Relaxed structures from a DFT study of these cases:
- N on O's site with added H near the interface of amorphous SiO2 on β-Ga2O3(-201)
- N on O's site near the interface of amorphous SiO2 on β-Ga2O3(-201)

They can include metastable forms and reference structures, such as a clean host or a free molecule. Learned potentials proposed many of the starting structures, and made any amorphous part.

A periodic cell (Ga60NO155Si33, charge -1), relaxed in r2SCAN:
249
Lattice="10.5862 0 0 0.3246 10.5813 0 0 0 27.0751" pbc="T T T"
Ga 4.068 6.87 0.326
Ga 7.967 0.619 0.376
Ga 10.24 2.91 0.663
Ga 1.733 4.787 0.707
O 9.76 1.125 0.836
O 3.487 5.191 0.849
O 5.796 7.205 0.914
O 8.019 9.421 0.9
O 1.408 3.045 1.119
O 8.939 6.554 1.051
O 2.051 0.348 1.222
Ga 6.347 8.87 1.35
O 10.731 8.91 1.267
O 6.913 1.669 1.412
O 3 8.029 1.399
O 4.091 2.404 1.488
O 6.268 4.499 1.467
O 5.103 10.142 1.533
O 9.04 3.884 1.58
O 0.802 6.005 1.695
Ga 4.532 4.114 2.229
Ga 0.125 0.1 2.292
Ga 7.416 3.26 2.324
Ga 6.558 6.128 2.338
Ga 9.006 8.486 2.282
Ga 5.292 1.238 2.359
Ga 2.449 2.118 2.42
Ga 3.495 9.636 2.44
Ga 1.443 7.571 2.452
Ga 9.662 5.484 2.551
O 7.178 8.021 2.985
O 0.758 1.551 3.315
O 1.673 9.342 3.341
O 9.497 10.078 3.269
O 2.95 3.705 3.407
O 5.048 5.703 3.39
O 10.014 7.309 3.421
O 3.456 0.77 3.474
O 5.757 2.897 3.467
O 7.924 5.331 3.458
O 6.348 0.113 3.638
O 8.511 2.29 3.658
O 10.694 4.391 3.732
O 4.521 8.556 3.676
O 2.297 6.55 3.79
Ga 8.009 0.623 4.199
Ga 10.2 2.7 4.231
Ga 1.813 4.839 4.254
Ga 4.018 6.896 4.278
Ga 6.175 9.063 4.282
Ga 1.493 9.457 5.25
Ga 3.362 0.968 5.327
Ga 5.557 3.106 5.28
Ga 7.734 5.252 5.311
Ga 9.895 7.354 5.301
O 0.998 7.79 5.846
O 3.178 9.86 5.845
O 5.054 1.429 5.871
O 7.248 3.575 5.869
O 9.431 5.673 5.884
O 10.587 0.078 6.018
O 6.535 6.463 5.995
O 8.679 8.553 5.975
O 7.848 0.747 6.067
O 2.19 2.175 6.071
O 10.043 2.84 6.094
O 4.394 4.286 6.082
O 1.633 4.945 6.109
O 3.804 7.06 6.112
O 5.973 9.196 6.094
Ga 6.051 0.388 7.14
Ga 0.639 1.594 7.126
Ga 8.26 2.488 7.113
Ga 2.829 3.702 7.118
Ga 10.452 4.577 7.134
Ga 5.006 5.838 7.098
Ga 2.036 6.698 7.108
Ga 7.164 7.952 7.107
Ga 4.189 8.832 7.137
Ga 9.345 10.077 7.07
O 9.444 1.247 8.133
O 3.233 5.439 8.128
O 0.492 6.11 8.138
O 5.407 7.579 8.096
O 2.641 8.23 8.12
O 7.58 9.697 8.076
O 4.805 10.389 8.109
O 6.703 1.925 8.161
O 1.048 3.34 8.169
O 8.894 3.994 8.176
O 10.395 8.951 8.212
O 1.671 0.505 8.318
O 3.851 2.634 8.343
O 6.076 4.788 8.288
O 8.228 6.837 8.272
Ga 5.516 3.149 8.886
Ga 9.903 7.309 8.864
Ga 1.465 9.422 8.879
Ga 3.338 0.97 8.991
Ga 7.739 5.195 8.958
Ga 9.264 1.349 10.03
Ga 3.077 5.535 9.995
Ga 5.238 7.668 9.973
Ga 7.443 9.767 9.962
Ga 0.894 3.424 10.062
O 9.181 10.168 10.332
O 6.979 8.048 10.371
O 4.775 5.974 10.484
O 0.401 1.748 10.574
O 2.583 3.88 10.61
O 5.484 3.323 10.739
O 9.775 7.329 10.713
O 4.162 8.922 10.698
O 1.287 9.432 10.709
O 5.924 0.297 10.753
O 3.142 1.163 10.8
O 7.609 5.223 10.818
O 1.959 6.768 10.771
O 10.284 4.567 10.934
N 8.209 2.191 11.405
Ga 6.353 1.901 11.65
Ga 0.414 6.167 11.717
Ga 7.94 7.073 11.67
Ga 2.644 8.387 11.73
Ga 10.179 9.192 11.654
Ga 1.441 0.716 11.931
Ga 5.725 4.965 11.857
Ga 3.531 2.816 12
Ga 8.693 4.04 12.004
Ga 4.666 10.451 11.974
O 8.549 8.745 12.463
O 6.313 6.565 12.62
O 10.333 0.175 12.673
O 4.852 1.623 12.711
O 2.93 10.026 12.688
O 0.687 7.875 12.84
O 1.943 2.301 12.946
O 4.157 4.442 12.853
Ga 9.011 1.386 13.034
O 1.377 5.126 12.995
O 8.982 6.019 12.973
O 3.603 7.31 12.986
O 6.954 3.894 13.191
O 5.724 9.426 13.237
O 9.675 3.092 13.421
Ga 3.031 5.712 13.574
Ga 5.32 7.69 13.7
Ga 0.824 3.513 13.759
Ga 7.496 9.487 13.767
O 7.695 0.61 14.145
Si 8.481 6.607 14.476
Si 0.638 7.884 14.478
O 7.401 7.821 14.608
Si 7.033 3.959 14.847
O 1.702 6.765 15.004
O 1.089 9.333 14.98
O 9.835 7.303 15.083
O 7.898 5.297 15.24
O 4.781 7.266 15.377
O 7.692 2.643 15.495
O 0.806 4.135 15.486
O 5.553 4.084 15.534
O 9.528 0.399 15.67
O 3.177 5.137 15.77
Si 1.549 5.449 15.987
Si 8.097 1.149 16.05
Si 0.687 10.398 16.133
O 1.385 1.062 16.352
O 3.401 2.736 16.485
Si 4.255 4.1 16.467
O 6.9 0.168 16.662
Si 4.866 8.012 16.762
O 3.968 9.387 16.871
O 6.407 8.37 17.16
Si 2.276 1.972 17.358
O 0.941 5.973 17.362
O 8.702 1.654 17.535
O 0.677 9.473 17.454
Si 6.847 9.739 17.894
O 4.556 4.546 18.005
O 4.245 7.107 17.977
O 8.041 4.159 18.135
O 1.398 2.941 18.325
Si 3.92 10.098 18.34
O 3.136 1.051 18.353
Si 8.369 2.672 18.689
O 9.151 6.425 18.714
Si 4.888 5.914 18.838
Si 10.77 6.263 18.765
O 5.501 10.114 18.796
O 6.484 6.158 18.896
O 8.116 9.513 18.899
Si 1.109 9.158 18.971
Si 7.908 5.45 19.098
O 2.702 9.389 19.189
O 0.808 7.617 19.352
O 7.023 2.206 19.504
O 9.685 2.756 19.653
Si 0.583 3.394 19.663
O 0.517 5.009 19.708
O 10.645 10.072 19.834
Si 9.067 9.799 20.186
O 4.271 5.931 20.336
O 7.943 4.942 20.638
O 8.128 0.456 21.007
Si 6.944 1.542 20.983
O 1.293 3.016 21.055
O 5.503 0.852 21.287
O 9.105 8.573 21.259
O 3.311 10.253 21.725
Si 4.368 5.567 21.923
O 7.323 2.706 22.044
Si 7.295 4.325 21.989
Si 4.128 0.805 22.139
O 3.503 2.274 22.084
O 5.726 4.707 22.119
Si 2.292 3.306 22.287
O 3.003 4.759 22.294
O 0.859 8.783 22.541
Si 9.789 8.667 22.73
Si 2.144 9.767 22.809
O 4.473 6.835 22.934
O 8.226 4.902 23.174
O 1.17 0.579 23.277
O 9.261 7.355 23.533
O 9.243 10.016 23.474
O 4.498 0.54 23.694
O 1.469 3.08 23.696
O 3.032 9.185 24.025
Si 8.233 6.219 24.113
O 6.693 6.627 24.262
Si 0.915 1.712 24.377
Si 5.186 7.18 24.38
O 5.505 8.77 24.6
Si 4.375 9.896 24.633
O 9.921 1.596 24.73
Si 8.976 0.247 24.874
O 8.703 5.816 25.59
O 4.248 6.713 25.596
O 7.663 0.739 25.651
O 1.67 1.42 25.796
O 9.898 9.695 25.89
O 4.065 10.448 26.126
O 10.796 7.237 26.31
O 1.775 9.381 26.333
Si 2.244 0.167 26.67
O 10.684 4.645 26.717
Si 0.342 8.789 26.694
Si 9.759 6.051 26.767

A periodic cell (Ga60NO155Si33, net moment 1 μB), relaxed in r2SCAN:
249
Lattice="10.5862 0 0 0.3246 10.5813 0 0 0 27.0751" pbc="T T T"
Ga 4.098 6.849 0.313
Ga 7.995 0.602 0.38
Ga 10.266 2.896 0.654
Ga 1.763 4.769 0.695
O 9.787 1.111 0.836
O 3.517 5.172 0.838
O 5.826 7.184 0.9
O 8.05 9.401 0.892
O 1.433 3.032 1.117
O 8.968 6.543 1.051
O 2.071 0.334 1.22
Ga 6.377 8.849 1.331
O 10.764 8.892 1.262
O 6.941 1.651 1.412
O 3.031 8.009 1.386
O 4.118 2.385 1.479
O 6.297 4.482 1.459
O 5.133 10.121 1.521
O 9.069 3.869 1.575
O 0.832 5.987 1.684
Ga 4.561 4.095 2.22
Ga 0.155 0.082 2.284
Ga 5.318 1.219 2.347
Ga 7.444 3.245 2.314
Ga 6.587 6.111 2.328
Ga 9.037 8.463 2.27
Ga 2.478 2.101 2.412
Ga 1.477 7.551 2.439
Ga 3.527 9.614 2.425
Ga 9.694 5.466 2.543
O 7.206 8.001 2.975
O 0.791 1.53 3.314
O 1.708 9.319 3.332
O 9.526 10.057 3.26
O 2.982 3.684 3.402
O 5.08 5.684 3.383
O 10.046 7.291 3.414
O 3.489 0.749 3.464
O 5.785 2.879 3.461
O 7.955 5.315 3.45
O 6.371 0.098 3.633
O 8.538 2.277 3.654
O 0.137 4.379 3.73
O 4.545 8.539 3.673
O 2.323 6.535 3.788
Ga 8.037 0.606 4.176
Ga 10.231 2.684 4.21
Ga 1.847 4.819 4.243
Ga 4.048 6.875 4.268
Ga 6.202 9.044 4.265
Ga 1.538 9.427 5.231
Ga 3.406 0.941 5.311
Ga 5.592 3.084 5.271
Ga 7.772 5.227 5.297
Ga 9.933 7.328 5.286
O 3.216 9.839 5.846
O 5.091 1.409 5.872
O 7.282 3.554 5.867
O 9.463 5.654 5.887
O 1.028 7.771 5.852
O 0.047 0.046 6.003
O 6.575 6.425 6.009
O 8.72 8.523 5.978
O 7.885 0.721 6.05
O 2.245 2.148 6.076
O 10.089 2.817 6.077
O 4.43 4.262 6.074
O 1.674 4.918 6.103
O 3.845 7.034 6.107
O 6.012 9.169 6.083
Ga 9.388 10.05 7.039
Ga 6.094 0.365 7.121
Ga 0.688 1.564 7.094
Ga 8.299 2.462 7.084
Ga 2.885 3.673 7.116
Ga 10.502 4.549 7.111
Ga 5.047 5.797 7.097
Ga 2.078 6.671 7.088
Ga 7.198 7.929 7.094
Ga 4.229 8.803 7.121
O 9.499 1.216 8.089
O 3.271 5.417 8.118
O 0.536 6.082 8.131
O 5.445 7.552 8.091
O 2.679 8.203 8.114
O 7.616 9.679 8.072
O 4.856 10.356 8.114
O 6.762 1.885 8.164
O 1.095 3.315 8.163
O 8.944 3.963 8.164
O 10.412 8.951 8.237
O 1.704 0.488 8.316
O 6.093 4.732 8.31
O 8.247 6.825 8.28
O 3.91 2.616 8.365
Ga 9.937 7.283 8.824
Ga 7.769 5.161 8.906
Ga 1.507 9.397 8.859
Ga 3.379 0.946 8.965
Ga 5.584 3.078 8.954
Ga 9.316 1.358 9.948
Ga 7.437 9.805 9.939
Ga 0.946 3.412 10.043
Ga 3.117 5.528 9.972
Ga 5.262 7.673 9.954
O 6.987 8.084 10.405
O 9.161 10.23 10.391
O 4.806 5.976 10.479
O 0.416 1.75 10.578
O 2.624 3.882 10.616
O 9.815 7.306 10.679
O 4.169 8.918 10.674
O 1.306 9.434 10.696
O 5.967 0.322 10.816
O 3.162 1.15 10.78
O 5.56 3.25 10.811
O 7.642 5.233 10.775
O 2.015 6.774 10.762
O 10.362 4.561 10.961
N 8.175 2.407 11.095
Ga 7.976 7.023 11.598
Ga 10.205 9.185 11.599
Ga 0.478 6.182 11.683
Ga 2.68 8.377 11.735
Ga 5.746 4.926 11.8
Ga 1.478 0.71 11.887
Ga 6.473 1.807 11.929
Ga 4.661 10.452 11.937
Ga 3.587 2.791 11.979
Ga 8.749 4.077 11.964
O 8.645 8.633 12.468
O 6.36 6.483 12.637
O 10.389 0.149 12.673
O 2.933 10.015 12.681
O 4.812 1.583 12.767
O 4.206 4.411 12.841
O 0.693 7.871 12.826
O 1.955 2.307 12.918
O 1.406 5.171 13.019
O 8.97 5.934 12.953
O 3.627 7.291 13.009
O 6.967 3.751 13.189
O 5.665 9.371 13.186
O 7.503 0.711 13.389
O 9.687 3.002 13.359
Ga 9.233 1.234 13.498
Ga 7.441 9.485 13.514
Ga 3.095 5.672 13.556
Ga 0.846 3.534 13.694
Ga 5.36 7.631 13.712
Si 8.406 6.59 14.411
Si 0.549 7.896 14.452
O 7.363 7.854 14.534
Si 6.973 3.927 14.823
O 0.861 9.402 14.949
O 9.76 7.266 15.039
O 1.643 6.884 15.073
O 7.806 5.285 15.198
O 0.731 4.181 15.419
O 4.812 7.243 15.407
O 9.33 0.567 15.502
O 7.64 2.587 15.509
O 5.498 4.022 15.52
O 3.124 5.17 15.632
Si 1.482 5.496 15.923
Si 0.536 10.485 16.08
O 1.196 1.169 16.286
Si 8.094 1.322 16.378
O 3.251 2.815 16.429
Si 4.169 4.138 16.404
O 6.91 0.328 16.848
Si 4.845 8.057 16.752
O 3.913 9.415 16.818
O 6.379 8.49 17.138
Si 2.141 2.045 17.308
O 0.923 5.913 17.356
O 0.432 9.642 17.434
O 8.918 1.732 17.69
O 4.446 4.619 17.932
O 4.233 7.195 18.003
Si 6.764 9.799 17.987
O 3.036 1.095 18.233
O 8.067 4.143 18.166
O 1.288 2.979 18.326
Si 3.816 10.145 18.275
Si 10.737 6.285 18.727
O 9.115 6.435 18.675
Si 4.843 5.946 18.811
O 6.449 6.142 18.801
O 5.376 10.166 18.802
Si 8.437 2.734 18.855
Si 0.973 9.245 18.919
O 8.003 9.544 19.007
Si 7.875 5.473 19.08
O 2.565 9.473 19.094
O 0.723 7.69 19.232
O 7.07 2.177 19.532
Si 0.606 3.478 19.725
O 0.515 5.091 19.739
O 9.702 2.848 19.845
O 10.552 10.12 19.851
O 4.277 5.93 20.327
Si 9.001 9.807 20.271
O 7.886 4.982 20.621
Si 6.93 1.558 21.039
O 8.096 0.459 21.113
O 1.385 3.084 21.058
O 5.48 0.886 21.267
O 9.096 8.559 21.299
O 3.305 10.292 21.706
Si 4.377 5.612 21.933
Si 7.286 4.368 22.003
O 3.534 2.314 22.145
O 7.31 2.748 22.057
O 5.722 4.74 22.142
Si 4.124 0.829 22.151
Si 2.329 3.352 22.338
O 3.02 4.813 22.34
O 0.878 8.798 22.528
Si 9.817 8.665 22.761
Si 2.156 9.79 22.808
O 4.508 6.894 22.916
O 8.254 4.933 23.154
O 1.184 0.601 23.279
O 9.272 10.017 23.487
O 9.31 7.354 23.567
O 4.534 0.534 23.685
O 1.471 3.104 23.715
O 3.058 9.203 24.009
Si 8.261 6.228 24.127
O 6.723 6.645 24.251
Si 0.923 1.726 24.389
Si 5.215 7.197 24.38
O 5.529 8.781 24.627
Si 4.398 9.905 24.637
O 9.929 1.607 24.736
Si 8.997 0.249 24.888
O 8.718 5.798 25.598
O 4.273 6.701 25.58
O 7.679 0.729 25.657
O 1.677 1.422 25.803
O 9.929 9.696 25.894
O 4.082 10.47 26.12
O 0.23 7.228 26.299
O 1.804 9.372 26.324
Si 2.259 0.165 26.667
O 10.711 4.632 26.707
Si 0.371 8.778 26.689
Si 9.787 6.038 26.765

A periodic cell (Ga60NO155Si33, net moment 1 μB), relaxed in r2SCAN:
249
Lattice="10.5862 0 0 0.3246 10.5813 0 0 0 27.0751" pbc="T T T"
Ga 4.091 6.845 0.31
Ga 7.987 0.599 0.383
Ga 10.257 2.894 0.65
Ga 1.754 4.767 0.695
O 9.777 1.109 0.842
O 3.508 5.17 0.843
O 5.817 7.179 0.907
O 8.042 9.398 0.898
O 1.421 3.032 1.124
O 8.963 6.542 1.056
O 2.062 0.333 1.227
Ga 6.369 8.844 1.334
O 10.755 8.89 1.267
O 6.934 1.645 1.42
O 3.026 8.005 1.387
O 4.11 2.383 1.484
O 6.289 4.479 1.465
O 5.126 10.117 1.526
O 9.063 3.865 1.58
O 0.827 5.982 1.691
Ga 4.552 4.092 2.224
Ga 0.147 0.079 2.285
Ga 7.436 3.241 2.317
Ga 6.579 6.108 2.335
Ga 9.03 8.457 2.273
Ga 5.309 1.215 2.35
Ga 2.468 2.097 2.414
Ga 1.474 7.546 2.437
Ga 3.52 9.61 2.426
Ga 9.688 5.463 2.544
O 7.198 7.996 2.981
O 0.784 1.525 3.319
O 1.703 9.312 3.333
O 9.519 10.052 3.265
O 2.975 3.68 3.409
O 5.074 5.678 3.393
O 10.037 7.284 3.421
O 3.481 0.744 3.466
O 5.777 2.874 3.466
O 7.949 5.311 3.457
O 6.36 0.093 3.638
O 8.527 2.276 3.659
O 10.714 4.38 3.738
O 4.536 8.534 3.678
O 2.316 6.533 3.795
Ga 8.027 0.602 4.173
Ga 10.223 2.682 4.208
Ga 1.84 4.816 4.248
Ga 4.041 6.87 4.274
Ga 6.194 9.038 4.269
Ga 1.536 9.412 5.229
Ga 3.401 0.932 5.312
Ga 5.584 3.076 5.275
Ga 7.766 5.22 5.302
Ga 9.929 7.312 5.291
O 3.21 9.831 5.848
O 5.084 1.4 5.876
O 7.274 3.548 5.873
O 9.455 5.642 5.903
O 1.021 7.762 5.862
O 0.044 0.03 5.998
O 7.878 0.708 6.049
O 6.572 6.412 6.026
O 8.714 8.5 5.993
O 2.244 2.142 6.08
O 10.084 2.811 6.077
O 4.43 4.251 6.091
O 1.67 4.912 6.11
O 3.842 7.024 6.114
O 6.009 9.157 6.089
Ga 9.383 10.031 7.027
Ga 6.085 0.354 7.124
Ga 0.689 1.551 7.08
Ga 8.289 2.452 7.075
Ga 2.882 3.664 7.127
Ga 10.498 4.538 7.119
Ga 5.048 5.785 7.111
Ga 2.073 6.661 7.093
Ga 7.192 7.913 7.112
Ga 4.224 8.794 7.121
O 9.5 1.199 8.059
O 3.27 5.41 8.124
O 0.528 6.074 8.145
O 5.44 7.544 8.098
O 2.675 8.192 8.118
O 7.61 9.671 8.078
O 4.846 10.347 8.118
O 6.758 1.874 8.166
O 1.089 3.313 8.168
O 8.945 3.933 8.186
O 1.695 0.476 8.314
O 6.096 4.72 8.339
O 8.237 6.8 8.309
O 10.397 8.944 8.252
O 3.904 2.606 8.379
Ga 9.927 7.274 8.843
Ga 7.776 5.13 8.94
Ga 1.501 9.384 8.861
Ga 3.367 0.936 8.976
Ga 5.58 3.062 8.971
Ga 9.349 1.345 9.892
Ga 7.418 9.821 9.942
Ga 0.923 3.432 10.049
Ga 3.114 5.531 9.974
Ga 5.252 7.681 9.957
O 6.98 8.093 10.4
O 9.152 10.236 10.392
O 4.803 5.982 10.48
O 0.427 1.755 10.559
O 2.601 3.896 10.622
O 9.797 7.304 10.702
O 4.164 8.926 10.679
O 1.3 9.421 10.696
O 5.935 0.342 10.798
O 3.145 1.149 10.79
O 5.521 3.257 10.832
O 7.642 5.178 10.826
O 2.011 6.781 10.754
O 10.319 4.571 10.973
N 8.227 2.134 11.233
Ga 7.956 7.076 11.63
Ga 10.212 9.186 11.63
Ga 0.494 6.189 11.688
Ga 2.676 8.379 11.739
Ga 5.72 4.943 11.814
Ga 1.476 0.712 11.904
Ga 6.393 1.831 11.931
Ga 3.554 2.814 11.987
Ga 4.645 10.453 11.957
Ga 8.749 4.247 12.134
O 8.625 8.675 12.476
O 6.352 6.506 12.633
O 10.379 0.173 12.664
O 2.923 10.01 12.692
O 4.762 1.594 12.786
O 0.68 7.868 12.838
Ga 9.095 1.413 12.886
O 1.933 2.317 12.921
O 4.191 4.429 12.857
O 1.409 5.168 13.018
O 8.954 5.999 12.997
O 3.629 7.294 13.001
O 6.998 3.77 13.198
O 5.684 9.386 13.184
O 7.463 0.753 13.419
O 9.677 3.114 13.362
Ga 3.084 5.694 13.601
Ga 7.46 9.536 13.574
Ga 0.848 3.539 13.734
Ga 5.355 7.658 13.716
Si 8.399 6.622 14.478
Si 0.555 7.907 14.473
O 7.362 7.881 14.56
Si 6.987 3.908 14.861
O 0.883 9.402 14.948
O 1.651 6.868 15.062
O 9.768 7.276 15.08
O 7.795 5.294 15.218
O 0.733 4.194 15.447
O 4.803 7.257 15.401
O 7.655 2.585 15.537
O 5.49 3.999 15.513
O 9.245 0.396 15.626
O 3.131 5.166 15.657
Si 1.491 5.503 15.954
Si 0.479 10.459 16.095
O 1.129 1.17 16.292
Si 8.09 1.28 16.383
O 3.223 2.8 16.432
Si 4.165 4.106 16.414
Si 4.829 8.054 16.762
O 3.885 9.399 16.84
O 6.833 0.371 16.876
O 6.356 8.5 17.151
Si 2.094 2.027 17.3
O 0.931 5.945 17.377
O 0.511 9.57 17.435
O 8.881 1.727 17.713
O 4.462 4.587 17.939
O 4.218 7.159 17.989
Si 6.732 9.819 17.996
O 2.982 1.073 18.231
O 8.06 4.155 18.173
O 1.267 2.978 18.327
Si 3.791 10.133 18.296
O 9.115 6.442 18.688
Si 4.843 5.927 18.809
O 6.446 6.148 18.803
Si 10.736 6.288 18.756
O 5.347 10.165 18.825
Si 8.412 2.739 18.86
Si 0.987 9.222 18.941
O 7.983 9.556 19.006
Si 7.872 5.481 19.089
O 2.578 9.446 19.152
O 0.727 7.675 19.297
O 7.039 2.211 19.554
Si 0.586 3.465 19.729
O 0.505 5.079 19.749
O 10.545 10.118 19.835
O 9.678 2.851 19.856
O 4.277 5.914 20.325
Si 8.994 9.819 20.257
O 7.873 4.993 20.632
O 8.101 0.478 21.101
Si 6.926 1.569 21.05
O 1.369 3.07 21.062
O 5.483 0.883 21.292
O 9.082 8.576 21.297
O 3.301 10.296 21.722
Si 4.368 5.605 21.932
Si 7.279 4.37 22.012
O 3.528 2.316 22.15
O 7.31 2.751 22.078
Si 4.12 0.832 22.163
O 5.713 4.737 22.156
Si 2.318 3.35 22.335
O 3.007 4.811 22.336
O 0.866 8.806 22.53
Si 9.803 8.678 22.755
Si 2.146 9.793 22.814
O 4.495 6.89 22.914
O 8.25 4.94 23.161
O 1.171 0.602 23.29
O 9.263 10.03 23.489
O 9.296 7.369 23.567
O 4.518 0.541 23.703
O 1.464 3.106 23.719
O 3.043 9.203 24.019
Si 8.252 6.238 24.126
O 6.712 6.649 24.254
Si 0.917 1.731 24.395
Si 5.203 7.196 24.376
O 5.515 8.78 24.628
Si 4.384 9.905 24.644
O 9.925 1.612 24.753
Si 8.989 0.254 24.891
O 8.708 5.81 25.599
O 4.264 6.697 25.579
O 7.671 0.734 25.662
O 1.673 1.427 25.811
O 9.914 9.695 25.899
O 4.073 10.463 26.132
O 0.226 7.228 26.306
O 1.79 9.377 26.33
Si 2.25 0.167 26.672
O 10.7 4.632 26.71
Si 0.359 8.78 26.691
Si 9.778 6.04 26.765
